{"compound": "AgLaOTe", "space_group": "#129", "system": "Te_O defect", "method": "HSE06", "remark": "further charges may be stable", "transition level ε(+/0) measured from the VBM [eV]": 0.17, "transition level ε(+/0) measured down from the CBM [eV]": 2.23, "transition level ε(0/2-) measured from the VBM [eV]": 2.06, "transition level ε(0/2-) measured down from the CBM [eV]": 0.33}
{"compound": "Ca4SiN4", "space_group": "#14", "system": "O_N defect, site 4e at 0.09 0.75 0.51, in the growth that favours it most", "method": "r2SCAN with HSE06 band edges", "remark": "further charges may be stable", "defect formation enthalpy with the Fermi energy at midgap [eV]": 0.03}
{"compound": "GaNiFe2 (110)", "space_group": "#216", "system": "top layer GaNiFe2, then GaNiFe2", "method": "r²SCAN", "Δz of surface Ni (positive away from the slab center) [Å]": -0.11, "Δz of surface Ga (positive away from the slab center) [Å]": 0.14}
{"compound": "Bi2AgF12 (101)", "space_group": "#2", "system": "top layer F, then F and F", "method": "r2SCAN+rVV10", "half the trace of the surface stress tensor (tensile positive) [N/m]": 0.2}
{"compound": "anosovite-type Ta3N5", "system": "O_N defect, site 8f at 0 0.05 0.12", "method": "DD-RSH-CAM", "transition level ε(+/0) measured from the VBM [eV]": 2.35, "transition level ε(+/0) measured down from the CBM [eV]": 0.00}
{"compound": "Cr4InMgSe8 (100)", "space_group": "#216", "system": "top layer In, then 2 Se and, on the other side, top layer 2 Se, then 2 Cr", "method": "r²SCAN", "mean surface energy γ [J/m^2]": 0.58, "average tensile surface stress (τ_11 + τ_22)/2 [N/m]": 1.5}
{"compound": "RbMnF4·H2O (10-1)", "space_group": "#15", "system": "top layer H, then HO, from the bulk band edges", "method": "r2SCAN+U", "conduction band minimum below the vacuum level [eV]": 4.3}
{"compound": "Al2O3", "space_group": "R-3c", "system": "S migration by the interstitial mechanism, corundum, charge +2", "method": "r²SCAN", "barrier to long-range migration in three dimensions [eV]": 2.35}